Within transition-state theory on HSE06-D3(BJ)//r2SCAN+rVV10, the etch step (*Ge)(*GeH)2Ge(OH) + HF(g) → (*GeH)2GeF(OH) + *GeH (HF breaking the Ge-Ge back bond) on Ge(110) with a monolayer of H (one on each outermost Ge atom) (lateral cell size: 1.36 nm²) (remark: r2SCAN+rVV10 missed its lab check on barriers) is found to have a log10 of the rate of passage through the TS in s⁻¹ per free site from the gas-phase reactant at 1 Torr and 25 °C of -21.5, a log10 of the rate of passage through the TS in s⁻¹ per free site from the gas-phase reactant at 1 Torr and 250 °C of -10.9, a log10 of the rate of passage through the TS in s⁻¹ per free site from the gas-phase reactant at 1 Torr and 600 °C of -5.2, a log base 10 of the per-second reaction rate constant of the adsorbed species at 25 °C of -20.3, a log base 10 of the per-second reaction rate constant of the adsorbed species at 250 °C of -6.2 and a log base 10 of the per-second reaction rate constant of the adsorbed species at 600 °C of 1.3.
The etch step CF3(g) → CF3 (on the site's neighbour Si), with none of the surface's bonds parted (the first reaction of CF3• near the Si-Si back bond of (*Si)2(*SiF)SiF) on Si(100)-(2×1):F with one F per dimer atom (lateral cell size: 1.18 nm²) was studied in transition-state theory on HSE06-D3(BJ)//r2SCAN+rVV10 with a CCSD(T) cluster correction (remark: this method missed its lab check on barriers; another bond may react more easily; semilocal DFT tends to lower or remove radicals' barriers), where its log10 of the rate of passage through the TS in s⁻¹ per free site from the gas-phase reactant at 1 Torr and 25 °C equals -6.2, its log10 of the rate of passage through the TS in s⁻¹ per free site from the gas-phase reactant at 1 Torr and 250 °C equals -3.0, its log10 of the rate of passage through the TS in s⁻¹ per free site from the gas-phase reactant at 1 Torr and 600 °C equals -1.1, its log base 10 of the per-second reaction rate constant of the adsorbed species at 25 °C equals 2.3 and its log base 10 of the per-second reaction rate constant of the adsorbed species at 250 °C equals 6.2.
The reaction O-SiH2(NEt2)* + O3 → O-SiH2(NEtCHMe-OOOH)* (oxidant's insertion; following O-H* + SiH2(NEt2)2 → O-SiH2(NEt2)* + HNEt2; the grafted Si is bonded to one O of the surface) on hydroxylated (101) surface of α-cristobalite SiO2, 4.9 OH nm⁻², all single silanols (1.63 nm² simulation cell) was studied in transition-state theory on r2SCAN+rVV10 (remark: not checked against measurements; one determinant describes ozone poorly; other bonds change too), where its log rate (base 10, s⁻¹ per free site) with the gas at 1 Torr as the initial state, at 300 °C equals 4.3 and its log rate (base 10, s⁻¹ per free site) with the gas at 1 Torr as the initial state, at 400 °C equals 3.9.
Within transition-state theory on rev-vdW-DF2//r2SCAN+rVV10, the reaction Fe(CO)5 → Fe(CO)4* + CO (neutral ligand's displacement) on hydroxylated monoclinic HfO2(-111), with 2.3 terminal OH and 2.3 bridging OH per nm² (1.31 nm² cell) (remark: not checked against measurements) is found to have a log rate (base 10, s⁻¹ per free site) with the gas at 1 Torr as the initial state, at 100 °C of -9.3, a log rate (base 10, s⁻¹ per free site) with the gas at 1 Torr as the initial state, at 200 °C of -7.3, a log rate (base 10, s⁻¹ per free site) with the gas at 1 Torr as the initial state, at 300 °C of -5.9, a log rate (base 10, s⁻¹ per free site) with the gas at 1 Torr as the initial state, at 400 °C of -4.9, a log10[k(100 °C)/s⁻¹], starting from the adsorbed state of -3.9 and a log10[k(200 °C)/s⁻¹], starting from the adsorbed state of -0.3.